Computed values

[r²SCAN+rVV10] tetragonal B1 Cu1 Hg2 S4 in #82: magnetization M = 0.00 Bohr magnetons per atom
[r²SCAN] orthorhombic Mg9 Ni4 Y11 in #65 (remark: the magnetic order is undecided): magnetization M = 0.05 Bohr magnetons per atom
[HSEsol] Hg4SeS3 in Pmn21: magnetization M = 0.00 Bohr magnetons per atom
[r²SCAN] orthorhombic Ga1 N1 Ti3 in #63: magnetization M = 0.00 Bohr magnetons per atom
[r²SCAN+rVV10] hexagonal Cs1 Sm1 Te2 in #194 (remark: 4f moments left out): magnetization M = 0.00 Bohr magnetons per atom
[r²SCAN] PbSc3N2 in P63/mmc: magnetization M = 0.00 Bohr magnetons per atom
[r²SCANh] rhombohedral In1 Sb1 Te3 in #160: magnetization M = 0.00 Bohr magnetons per atom
[r²SCANh] wurtzite-derived Zn3MoN4: magnetization M = 0.00 Bohr magnetons per atom